{"compound": "lithium bismuth sulfide (LiBiS2)", "space_group": "P3m1", "method": "DFT-PBE", "E_form [eV/atom]": -0.8}
{"compound": "LaCoGe3", "space_group": "I4mm", "method": "DFT-PBE", "E_form [eV/atom]": -0.6}
{"compound": "GaNaBr2Cl2", "space_group": "Fmm2", "method": "DFT-r2SCAN", "calculated band gap Eg [eV]": 4.5}
{"compound": "LaMnCuSi2", "space_group": "I-4m2", "method": "DFT-r2SCAN", "magnetic moment [μB per atom]": 0.8}
{"compound": "VPO4·2H2O", "space_group": "P21/c", "method": "r2SCAN+U+rVV10", "average volume per atom [A^3/atom]": 9}
{"compound": "cesium strontium antimonide (Cs5Sr2Sb3)", "space_group": "I4/mmm", "method": "DFT-PBE", "magnetic moment [μB per atom]": 0.0}
{"compound": "La-Al compound La5Al8", "space_group": "I-4m2", "method": "DFT-r2SCAN", "E_form [eV/atom]": -0.5}
{"compound": "sodium mercury chloride (Na2HgCl4)", "space_group": "Imma", "method": "DFT-r2SCAN", "modulus of rigidity [GPa]": 8.3, "E [GPa]": 22}
{"compound": "scandium vanadium silicide (ScVSi)", "space_group": "Pnma", "method": "DFT-PBE", "E_form [eV/atom]": -0.6}
{"compound": "Lu-Rh-In compound LuRh2In", "space_group": "Fm-3m", "method": "DFT-r2SCAN", "average volume per atom [A^3/atom]": 17}
{"compound": "barium molybdenum nitride (BaMoN2)", "space_group": "P4/nmm", "method": "DFT-r2SCAN", "average volume per atom [A^3/atom]": 17}
{"compound": "LaZrSn", "space_group": "I4/mmm", "method": "DFT-r2SCAN", "modulus of rigidity [GPa]": 38, "E [GPa]": 95}